Computed values

| crystal | system | method | remark | closest selenium–aluminum distance, charge state -1 [Å] | magnitude of the Se displacement from its lattice site for defect charge -1 [Å] |
|---|---|---|---|---|---|
| AlN | nitrogen-site selenium | DD-RSH-CAM | this charge state isn't settled | 2.28 | 0.13 |